| Compound | System | Theory | Remark | Result |
|---|---|---|---|---|
| HCl-modified H-Si(111) (originally one H on each top Si, 5.2 HCl/nm² added) | recoil ejection of SiHCl2 from the surface, 1.15 nm² cell, 0 K, one simulation of a 4.954 eV kick along the outward normal to the whole SiHCl₂ unit, which is anchored by 1 Si-Si bond and whose Si sits 2.82 Å below the top atom | r2SCAN molecular dynamics | - | potential energy change ΔV at 346.19 fs along the trajectory 3.86 eV; potential energy change ΔV at 477.92 fs along the trajectory 3.80 eV |
| reconstructed clean monoclinic HfO₂(001) after O → 2 Br replacement at a density of 0.9 per nm² | recoil ejection of Hf from the surface, out-of-plane outward kick to Hf, recoil energy 14.96 eV, surface bonds 5 Hf-O and 1 Hf-Br, 1.92 Å below the highest atom, 1.06 nm² cell, T 0 K, one MD run | r2SCAN molecular dynamics | may be off, as the trajectory didn't conserve energy well | potential energy change ΔV at 132.54 fs along the trajectory 10.72 eV; potential energy change ΔV at 175.61 fs along the trajectory 11.01 eV; potential energy change ΔV at 230.59 fs along the trajectory 11.20 eV; potential energy change ΔV at 283.27 fs along the trajectory 11.78 eV; potential energy change ΔV at 346.27 fs along the trajectory 11.48 eV |